DFT results

* Pd5Se in C2/m, monoclinic: r2SCAN shear modulus 36.9 GPa, Young's modulus 103 GPa, Poisson ratio 0.39, density 11 g/cm³, hydrostatic bulk modulus 157 GPa, universal anisotropy index 2.2
* Co4Ga in I4/m, tetragonal: r2SCAN shear modulus 69.1 GPa, Young's modulus 184 GPa, Poisson ratio 0.33, density 8.91 g/cm³, hydrostatic bulk modulus 185 GPa, universal anisotropy index 4.1